{"compound": "Ni2GeP", "space_group": "Pbcm, #57", "method": "r2SCAN", "unscreened free-electron (Drude) plasma energy [eV]": 5.48, "minimum unscreened plasma energy over polarizations [eV]": 5.09, "plasmonic quality factor −ε1/ε2 at 633 nm": 0.43, "total solar absorptance of an opaque surface [%]": 36, "luminous transmittance of a 10 nm thick film [%]": 30, "mean interband ε″ (800–2500 nm)": 29}
{"compound": "Ca2Co5Si4", "space_group": "Fmmm", "method": "r2SCAN", "Drude plasma energy ħΩ_p [eV]": 2.66, "√⟨v_F²⟩ [×10⁵ m/s]": 3.63, "product of electrical resistivity ρ and carrier mean free path λ [×10⁻¹⁶ Ω m²]": 29.2, "plasma frequency along the direction where it is lowest [eV]": 1.42, "maximum plasma frequency [eV]": 4.08, "electrical resistivity times electron mean free path (ρ·λ) for transport along the best axis [×10⁻¹⁶ Ω m²]": 14.3}
{"compound": "CsRb2Ag3Sb2", "space_group": "R-3m, #166", "method": "r2SCAN+rVV10", "in-plane (ab) electron effective mass [m_e]": 0.26, "c-axis electron effective mass [m_e]": 0.68}
{"compound": "K6VP4", "space_group": "P6_3mc, #186", "method": "HSE06", "maximum absolute local magnetic moment on V (atomic-sphere integration) [μB]": 0.35, "maximum absolute local magnetic moment on P (atomic-sphere integration) [μB]": 0.19}
{"compound": "YSc2Se4", "space_group": "P2/m, #10", "method": "r2SCAN", "spectral width of the indefinite-permittivity range [eV]": 0.12, "mean interband ε″ (800–2500 nm)": 0.62}
{"compound": "Y3Pt5Cu2", "space_group": "P4/mbm", "method": "r2SCAN", "⟨q_Bader⟩(Y) [e]": 1.81, "⟨q_Bader⟩(Pt) [e]": -1.09, "⟨q_Bader⟩(Cu) [e]": 0.02}
{"compound": "BaN2", "space_group": "I4/mmm, #139", "method": "r2SCAN", "reflectance (λ = 450 nm) [%]": 33, "reflectance (λ = 550 nm) [%]": 60, "reflectance (λ = 633 nm) [%]": 53, "reflectance (λ = 650 nm) [%]": 54}
{"compound": "Ag2MgInSe4", "space_group": "I-4, #82", "method": "r2SCAN+rVV10", "product of resistivity and electron mean free path along the least favourable axis [×10⁻¹⁶ Ω m²]": 32.4}